| Formula | Symmetry | Case | Functional | Remark | Theoretical bandgap energy [eV] |
|---|---|---|---|---|---|
| ordered CdS0.75Te0.25 | R3m | - | DFT-HSE06 | - | 0.67 |
| PdCu4Zn5 | - | (110) film, about 8 Å thick | WC | - | 0.00 |
| SnAg2SeTe2 | Cmc2_1 | - | DFT-HSE06 | - | 0.60 |
| Ru3Nb2Ti(110) surface | P4/mmm | thickness t = 4.3 Å | r2SCAN+SOC | - | 0.00 |
| Zn4Ir2Ca(101) surface | I4/mmm | thickness t = 8.2 Å | DFT (LDA) | - | 0.00 |
| In3Rb2 | I4/mmm | - | r2SCAN+D3(BJ) | - | 0.24 |
| InAgGeO4(100) surface | I-4 | thickness t = 13.5 Å | DFT-HSE06 | - | 2.16 |
| WTa2Zr2C5(100) surface | C2/m | thickness t = 18.4 Å | DFT-HSE06 | - | 0.00 |
| WCl3Br | Immm | - | rVV10 | doubtful: the gap is so narrow that the bands may be crossed or inverted | 0.06 |
| TaZrSi | I4/mmm | - | DFT-r2SCAN | - | 0.00 |
| ordered Mg0.5Hg0.5Te(11-20) surface | P3m1 | thickness t = 6.9 Å | DFT-PBEsol | - | 1.69 |
| NbRuO4(110) surface | I4_1md | thickness t = 7.2 Å | DFT-r2SCAN | - | 0.00 |
| BaDy2NiO5 | Immm | - | DFT-HSE06 | doubtful | 2.71 |
| GaInAsSb(110) surface | P4mm | thickness t = 10.8 Å | DFT-HSE06 | - | 0.00 |
| HgSnSe2 | R3m | free-standing 2D crystal, 2 ML | MS2 | - | 0.00 |
| ZnNi2Mn(110) surface | Fm-3m | thickness t = 8.0 Å | DFT (LDA) | - | 0.00 |